Compound, Symmetry, Functional, Mean atomic volume [Å³/atom]
F2 Li2 Ni1 O1, #129, PBE+U, 8.8
Bi6 Se5 Te1, #156, PBE+D3, 30.8